DFT results

According to GGA-PBEsol, Sn3AgNi3 (Cm) has a formation energy of -0.14 eV/atom.
According to r²SCAN, Rh3Co2RuMoTa (Pm) has a formation energy of -0.21 eV/atom.
At the MACE-MPA-0 (machine-learned potential) level, ordered CdS0.2Te0.4Se0.4 (C2/m) shows a formation energy of -0.40 eV/atom.
At the SevenNet-0 (machine-learned potential) level, ordered In0.5Ga0.5Bi (C2/m) shows a formation energy of 0.03 eV/atom.
At the r²SCAN+rVV10 level, Ni2MgCa2 (Immm) shows a formation energy of -0.07 eV/atom.
According to MACE-MPA-0 (machine-learned potential), Ni4YbP2 (P42/mnm) has a formation energy of -0.79 eV/atom.
According to GAM, ordered Ta0.75Nb1.25N3 (Pm) (remark: doubtful: it includes the strain energy of another functional's geometry) has a formation energy of -0.27 eV/atom.
At the LDA level, Sn3ZrO8 (I-42m) (remark: doubtful: it includes the strain energy of another functional's geometry) shows a formation energy of -2.36 eV/atom.
At the r²SCAN level, MoTaHf2Si2 (Pmc21) shows a formation energy of -0.79 eV/atom.
According to optPBE-vdW, NiK4O4 (C2/m) (remark: doubtful: it includes the strain energy of another functional's geometry) has a formation energy of -1.30 eV/atom.
According to PET-OMat-S (machine-learned potential), BaTeSe2 (C2/c) has a formation energy of -1.01 eV/atom.
At the HSE level, Ta3TiC4 (R-3m) (remark: doubtful: it includes the strain energy of another functional's geometry) shows a formation energy of -0.84 eV/atom.
According to SCAN, WCrInScO8 (P3m1) (remark: doubtful: it includes the strain energy of another functional's geometry) has a formation energy of -2.29 eV/atom.
At the MS0 level, a nanosheet of MoTaS3Te (P2/m) (1 layer) (remark: doubtful: it includes the strain energy of another functional's geometry) shows a formation energy of -0.74 eV/atom.
According to r²SCAN, HfBiTe (R-3m) (remark: doubtful: it includes the strain energy of another functional's geometry) has a formation energy of -0.47 eV/atom.
At the r²SCAN level, Hg3Mg2CaO6 (C2/m) shows a formation energy of -1.75 eV/atom.